Calculated properties

- gas-phase dissociation CoCp(CO)(CNMe) → CoCp(CNMe) + CO, CNMe: methyl isocyanide: r2SCAN-D4//ωB97X-D3(BJ) (remark: not checked against measurements) bond dissociation energy D_0 1.95 eV
- HfSiO4 in I41/amd, #141, Al incorporated on the Si sublattice paired with H at an interstitial site (Al(Si)–H(i)), charge 0, atom: O with 1 Al at 1.71 Å and 2 Hf at 2.03 to 2.19 Å, 1.7 Å from the defect: HSE06 ΔSCF on r2SCAN geometries (remark: such values missed their lab check) ΔEB(O 1s) relative to the perfect crystal -0.86 eV
- amorphous ZrB2 with one added P atom, largest interstitial voids as initial sites, relaxed, arithmetic mean over sites: r2SCAN (remark: not checked against measurements; a learned potential made the glass) solution energy referenced to bulk P 0.03 eV
- (111) surface of silicon with one Cl atop every top-layer Si atom, etch step H(g) → H (on the site's own Si), with the surface's Si-Si (the named bond) parted (the first reaction of H• near the Si-Si back bond of (*Si)2SiCl2; once the site has reacted with 1 Cl2), lateral cell area of 1.15 nm²: transition-state theory on HSE06-D3(BJ)//r2SCAN+rVV10 with a CCSD(T) cluster correction (remark: this method missed its lab check on barriers; an adsorbed atom starts beneath the surface; another bond may react more easily; includes the strain of a crowded layer; semilocal DFT tends to lower or remove radicals' barriers) log10 of the rate per empty site in s⁻¹ for gas-phase reactant at 1 Torr crossing the barrier at 25 °C 1.4, log10 of the rate per empty site in s⁻¹ for gas-phase reactant at 1 Torr crossing the barrier at 250 °C 3.0, log10 of the rate per empty site in s⁻¹ for gas-phase reactant at 1 Torr crossing the barrier at 600 °C 4.0
- diamond-cubic Ge in Fd-3m, vacancy of Ge next to interstitial Li, net spin 2 μB at charge -1 and 1 μB at charge -2: HSE06 (remark: the spin is unsure; less sure for a partly filled level; depends on the cell's size) (-/2-) charge transition level above the VBM 0.28 eV, (-/2-) charge transition level below the CBM 0.52 eV
- near-interface Si_Al in an a-Al2O3/a-InGaZn4O7 stack, z = 0.5 Å into a-Al2O3 (z = 0 at interface 1), bonding neighbors: 5 O: HISS (remark: one site in one model; shallow levels aren't counted) stable charge state across the a-InGaZn4O7 band gap 1 e
- amorphous In-Zn-O with In:Zn = 1:5, In atom (bonded to 6 O; 3.59 Å from the defect) at an O vacancy (charge 0; the missing O was bonded to 4 Zn; nearest metals Zn at 1.7 Å, Zn at 1.7 Å, Zn at 1.8 Å, Zn at 2.4 Å and Zn at 3.2 Å): r2SCAN (remark: such values missed their lab check, which had only other elements; a learned potential made the glass; the sign means little, as η is near 1) ¹¹⁵In NMR quadrupolar coupling parameter C_Q 192 MHz, electric field gradient asymmetry parameter 0.96
- As substitutional at the Ga site of freestanding single-layer GaSe: rev-vdW-DF2 (remark: such values missed their lab check) (0/-) charge transition level above the VBM 1.86 eV, (0/-) charge transition level below the CBM 0.00 eV, CTL (0/-1) w.r.t. vacuum -4.15 eV
- 4H-SiC in P63mc, Mg on Si's site, 4H polytype, charge +1, C3v symmetry, local vibrational mode: the 2nd highest of 3, mostly of atoms other than the defect's Mg, degenerate, in a phonon gap: r2SCAN fraction of the mode's kinetic energy on a C atom 2.11 Å from the defect's Mg atom 0.39, fraction of the mode's kinetic energy on a C atom 2.15 Å from the defect's Mg atom 0.18, fraction of the mode's kinetic energy on a C atom 2.10 Å from the defect's Mg atom 0.02
- polar orthorhombic (Pca21) HfO2 with Sc on 6.25% of the cation sites and compensating vacancies on 1.56% of the O sites, clamped to the polar phase's (001) plane at +1% biaxial strain, in its own lowest orientation, one quasi-random Hf30Sc2O63 cell: PBEsol (remark: not checked against measurements) energy relative to the polar orthorhombic Pca2_1 film -5.4 meV per formula unit
- wurtzite ZnO in P63mc, #186, Ag incorporated on the Zn sublattice paired with N incorporated on the O sublattice (Ag(Zn)–N(O)), charge +3, spin 1/2, about Cs symmetry, nucleus: O with 4 Zn at 1.98 to 2.01 Å, 4.82 Å from the atom with the most spin: r2SCAN on HSE06 geometries ¹⁷O NQCC 0.97 MHz, atomic spin population (Voronoi partitioning) -0.009 electrons
- aqueous Si–H oxidation of Si(OH)3-H with H2SO5 as the oxidant, microsolvated by 3 additional waters, 1 M etchant with its components preassociated, oxidation via a stepwise route: r2SCAN-D4/SMD//B3LYP-D4 (remark: this method missed its lab check) ΔG of the reactant complex vs. separated reactants (25 °C) 9.8 kJ mol⁻¹, Gibbs activation energy ΔG‡ of TS1 measured from the separate reactants (2 H transfers with formation of the Si-O bond, 25 °C) 47.7 kJ mol⁻¹, ΔG(INT) vs. separated reactants (adduct, 25 °C) 39.8 kJ mol⁻¹, second-transition-state Gibbs free energy relative to the reactant asymptote, H-O forms, Si-H breaks, O-O breaks and 2 H transfers, 25 °C 46.0 kJ mol⁻¹, Gibbs free energy of the product complex relative to the separated reactants at 25 °C -440.2 kJ mol⁻¹
- aqueous conversion of [Zr(C4H2O4)(OH)2(H2O)2] (octahedral, singlet, ligand bound by 2 carboxyl O) to [Zr(C4H2O4)(OH)2(H2O)5] (square antiprismatic, singlet, ligand bound by 1 carboxyl O), balanced by liquid water; ligand, in any protonation state: maleate: ωB97M-V/SMD//B3LYP-D4 with 12 explicit outer waters and a learned potential's vibrations (remark: not checked against measurements; unsure by about 10 kJ/mol) standard free energy change ΔG° at 25 °C 20.0 kJ mol⁻¹
- Ir(111), with a quarter layer of O in fcc hollows (2×2), C atom (bonded to 3 F and C; one of 2 alike) of intact adsorbed hexafluoroacetylacetone (enol), coverage 0.98 per nm²: RPBE ΔSCF on r2SCAN+rVV10 geometries (remark: not checked against measurements; a bond of the surface opens) core-level C 1s binding-energy shift (relative to C bonded to 3 F and C in gaseous Hhfac, a mean over 2 such atoms, after adding the adsorbate-free surface's work function) -1.76 eV
- bare θ-TaN(0001), ending in Ta, C atom (in CH2O; bonded to H and O, and to 3 Ta of the surface) of reacted HCOOH (split into CH2O (on Ta) and O (on Ta)), surface coverage 1.12 nm⁻²: r2SCAN ΔSCF on r2SCAN+rVV10 geometries (remark: its lab check passed, but had no case like this; the surface is metastable, as it has a lower form; other products may be lower) BE(C 1s) relative to the Fermi edge with single-line experimental calibration 284.39 eV
- 4H-SiC (P63mc) with O on 2.78% of the C sites (1.3×10²¹ cm⁻³), periodic array of neutral dopants, site beside 4 Si (quasi-cubic), at the undoped r2SCAN lattice, site symmetry m, no spin-orbit coupling: TASK on r2SCAN geometries (remark: not checked against measurements; another form is close in energy, and other methods may prefer it) theoretical mean height above the valence band edge of the impurity band in the forbidden gap 1.32 eV, theoretical in-gap impurity band minimum (energy above the VBM) 1.10 eV, theoretical E_top − E_VBM for the impurity band in the gap 1.48 eV, filling factor of the impurity band within the energy gap 100 %, percentage oxygen character of the dopant-induced band in the gap 18 %, projection of the in-gap impurity band onto the atoms adjacent to O 38 %
- amorphous In-Ga-O with In:Ga = 3:1, In atom (bonded to 5 O; 3.51 Å from the defect) at an O vacancy holding two H (charge +2; as one H on metal and a hydroxyl; the missing O was bonded to 2 In and 2 Ga; nearest metals Ga at 1.8 Å, In at 2.4 Å, Ga at 2.4 Å, In at 2.4 Å and Ga at 3.4 Å): r2SCAN (remark: such values missed their lab check, which had only other elements; a learned potential made the glass) ¹¹⁵In NMR quadrupolar coupling parameter C_Q -244 MHz, electric field gradient asymmetry parameter 0.87
- Pb2ZrTiO6 in R3m, #160, Mn incorporated on the Zr sublattice (Mn(Zr)): r2SCAN with HSE06 band edges (remark: a charge may not be stable; a further charge may be stable; this method missed its lab check) most positive stable charge 3 e
- Ni3Si in Pm-3m, #221, Os dissolved, chemical-potential range limited by precipitation of the pure elements or by vacancies forming spontaneously, without other compounds as competing phases: optB86b-vdW on r2SCAN geometries (remark: the same calculation in r2SCAN missed its lab check) equilibrium activation energy Q for diffusion via Ni vacancies in the Ni-rich limit, measured from its lowest-energy site 2.69 eV, equilibrium activation energy Q for diffusion via Ni vacancies in the Si-rich limit, measured from its lowest-energy site 2.02 eV
- amorphous Ga-Zn-O with Ga:Zn = 1:2, O atom (bonded to 2 Ga and 2 Zn; 3.87 Å from the defect) at an O vacancy holding two H (charge 0; as two H on metals; the missing O was bonded to 4 Zn; nearest metals Zn at 1.6 Å, Zn at 1.8 Å, Zn at 2.3 Å, Zn at 2.6 Å and Zn at 3.4 Å): r2SCAN (remark: such values missed their lab check; a learned potential made the glass) NQCC C_Q for ¹⁷O -3.49 MHz, electric field gradient asymmetry parameter 0.61
- Si2CN4 in Aea2, interstitial Fe: HSE06 (remark: a lower state may be missing; a charge may not be stable; the carriers may be the host's own; this method missed its lab check) minimum stable charge state -3 e
- gaseous Ru(allyl)Br, name: (allyl)bromoruthenium: G0W0@ωB97X-D3(BJ)//ωB97X-D3(BJ) (remark: not checked against measurements) binding energy of occupied level 13 counted down from the HOMO, degenerate levels counted once 12.3 eV, binding energy of occupied level 14 counted down from the HOMO, degenerate levels counted once 12.4 eV, binding energy of occupied level 15 counted down from the HOMO, degenerate levels counted once 14.1 eV, binding energy of occupied level 16 counted down from the HOMO, degenerate levels counted once 14.7 eV, binding energy of occupied level 17 counted down from the HOMO, degenerate levels counted once 15.6 eV, binding energy of occupied level 18 counted down from the HOMO, degenerate levels counted once 17.3 eV
- O-site C with added H close to the a-Al2O3/a-In3GaZn2O8 interface, 2.3 Å from interface 1 on the amorphous In3GaZn2O8 side: HSE06 (remark: one site in one model; its depth differs with its charge) net spin polarization N↑ − N↓ in charge state +4 1 Bohr magnetons, maximum Hirshfeld spin moment on a single atom (C), charge state +4 0.23 Bohr magnetons
- RuAl(110) with 4.0 fluorine atoms per square nanometre on the terrace, etch step *RuF2 + *F → RuF3(g) (the Ru is an adatom, and takes F from the terrace), lateral cell area of 1.00 nm²: r2SCAN+rVV10 (remark: not checked against measurements; a higher saddle may lie on the way; r2SCAN+rVV10's magnetism here may be an artefact) Ea 1.11 eV
- gaseous SnHMe2, name: hydridodimethyltin: G0W0@ωB97X-D3(BJ)//ωB97X-D3(BJ) (remark: not checked against measurements) binding energy of occupied level 1 counted down from the HOMO, degenerate levels counted once 7.8 eV, binding energy of occupied level 2 counted down from the HOMO, degenerate levels counted once 10.1 eV, binding energy of occupied level 3 counted down from the HOMO, degenerate levels counted once 10.4 eV, binding energy of occupied level 4 counted down from the HOMO, degenerate levels counted once 10.6 eV, binding energy of occupied level 5 counted down from the HOMO, degenerate levels counted once 11.0 eV, binding energy of occupied level 6 counted down from the HOMO, degenerate levels counted once 14.1 eV
- wurtzite GaN in P63mc, #186, Fe incorporated on the Ga sublattice paired with P incorporated on the N sublattice (Fe(Ga)–P(N)), charge 0, spin 5/2, about C3v symmetry, nucleus: Ga with 4 N at 1.94 to 1.96 Å, 3.22 Å from the atom with the most spin, mean of 6 alike: DD-PBE0 on HSE06 geometries ⁶⁹Ga quadrupolar coupling constant CQ 4.59 MHz, atomic spin population (Voronoi partitioning) 0.009 electrons
- TiB2 in P6/mmm, K migration by the vacancy mechanism, on Ti's site, paired with a vacancy of Ti: r2SCAN (remark: not checked against measurements; activation energies built on it missed their lab check) migration energy in the (001) plane 5.17 eV, Em (3D), upper bound 8.67 eV, energy of the highest solute–vacancy exchange transition state above the lowest-energy solute–vacancy pair 1.43 eV
- SiH3Cl* dissociation into SiH3* and Cl* on Si-terminated Mo3Si(110) with 7.4 preadsorbed Br atoms per nm², simulation cell of 1.35 nm² in the surface plane: optB88-vdW//rev-vdW-DF2 (remark: the same calculation in rev-vdW-DF2 missed its lab check on clean surfaces' barriers; the layer rearranges into a higher form than its reference, and a lower one may exist; an adsorbed state may be short-lived) reverse barrier referenced to the products adsorbed separately 0.08 eV
- α-quartz SiO2(0001) with a geminal silanol surface concentration of 9.7 × 10¹⁴ cm⁻², intact adsorbed CH2, surface coverage 0.70 nm⁻²: r2SCAN on r2SCAN+rVV10 geometries (remark: at best metastable, as a reacted form is lower) change in vacuum level on adsorption (after minus before) -0.12 eV
- amorphous InGaZnO4 of low density (5.24 g/cm³), Zn atom (neighbours O at 1.94, 1.98 and 2.16 Å; H at 1.60 Å; nearest metal Zn at 2.86 Å; 1.6 Å from the defect) at an O vacancy with one H 2.8 Å away (charge -1; as H on metal; the missing O was bonded to 2 Ga and 2 Zn; the metals nearest to the vacant site are Ga at 1.5 Å, Ga at 1.6 Å, Zn at 2.5 Å, Zn at 2.8 Å and Ga at 3.6 Å): LAK on r2SCAN geometries (remark: such values missed their lab check; a learned potential made the glass; metals trap two of the electrons, and in HSE06 such forms are almost never as stable as charge +1) ⁶⁷Zn quadrupolar coupling constant C_Q 27.4 MHz, electric field gradient asymmetry parameter 0.72
- β-Ga2O3 in C2/m, #12, C incorporated on the O sublattice paired with an O vacancy (C(O)–V(O)), O sites: CN = 4 to Ga, d_avg = 2.01 Å, and CN = 3 to Ga, d_avg = 1.87 Å, M = 0 μB (q = +2), 1 μB (q = +1), metastable at q = +1: DD-r2SCAN (remark: one charge is never the lowest (negative U); such values missed their lab check) optical ionization energy (vertical) for electron detrapping from charge +1 3.74 eV
- VN in P-6m2, #187, Mn incorporated on the N sublattice (Mn(N)): r2SCAN (remark: not checked against measurements) E_sol(Mn) vs. bulk Mn and N2 7.64 eV